Computed values

When N on As's site in cubic BAs (F-43m) (charge -1, 1 unpaired electron, N relaxed off the site) is calculated with r²SCAN, the length of each of the 3 shortest N–B contacts, counting neighbors of N and of its unrelaxed position is 1.56 Å, the N–B stretching force constant for the 3 nearest B atoms among the neighbors of N and of its initial site is 9.0 eV/Å², the distance r(N–B) to the 4th nearest B (counting atoms neighbouring N or its site before relaxation) is 2.83 Å and the N–B stretching force constant for the 4th nearest B among the neighbors of N and of its initial site is 0.4 eV/Å².

We ran GGA-PBEsol on c-boron nitride and found that its radial distance R of the 4 nearest B atoms from N is 1.56 Å and its N–B bond-stretching stiffness for each of the 4 B atoms closest to N is 10.0 eV/Å².